Simulation summary

Crystal & System & Theory & Remark & Energy relative to the rutile phase [meV per formula unit] \\
\hline
Hf-substituted anatase TiO$_{2}$ (5 Hf on Ti sites per 8 formula units) & single SQS, relaxed to zero stress & r2SCAN+rVV10 & this method missed its lab check; these methods wrongly put other TiO2 phases below rutile & 13.6 \\
Si-substituted anatase TiO$_{2}$ (4 Si on Ti sites per 8 formula units) & single SQS, relaxed to zero stress & HSE06 on r2SCAN+rVV10 geometries & the same calculation in r2SCAN+rVV10 missed its lab check; these methods wrongly put other TiO2 phases below rutile & -10.6 \\
α-PbO$_{2}$-type (TiO$_{2}$)_8 cell with 4 Ti → Zr & single SQS, relaxed to zero stress & LDA & the same calculation in r2SCAN+rVV10 missed its lab check; the α-PbO2-type cell is partly reconstructed; these methods wrongly put other TiO2 phases below rutile; the α-PbO2-type cell's phonons weren't tested & -161.1 \\
α-PbO$_{2}$-type (TiO$_{2}$)_8 cell with 2 Ti → Ge & single SQS, relaxed to zero stress & LDA & the same calculation in r2SCAN+rVV10 missed its lab check; these methods wrongly put other TiO2 phases below rutile; the α-PbO2-type cell's phonons weren't tested & -41.0 \\